Simulation summary

surface reaction between Al(CH3)3F* and MoOF3* giving Al(CH3)2F* and MoO(CH3)F3* on molybdenum (110) by harmonic transition-state theory on rev-vdW-DF2 (remark: this method missed its lab check on barriers; a lower minimum lies just before the saddle; only an estimate, as no saddle converged; further bonds break past the saddle) → log10 of the forward reaction rate per site in s⁻¹ at unit coverages and 200 °C 10.0, log10 of the forward reaction rate per site in s⁻¹ at unit coverages and 300 °C 10.4, log10 of the forward reaction rate per site in s⁻¹ at unit coverages and 400 °C 10.7
reaction CHCHC(C(C)(CH))CHCHC* → CHCHCCHCHC* + CHCC* on Ru(10-11) by harmonic transition-state theory on rev-vdW-DF2 (remark: this method missed its lab check on barriers) → log10(k1/s⁻¹), forward step, T = 200 °C 3.4, log10(k1/s⁻¹), forward step, T = 300 °C 5.2, log10(k1/s⁻¹), forward step, T = 400 °C 6.5, log10 of the backward rate constant in site⁻¹ s⁻¹ at 300 °C and unit coverages -1.5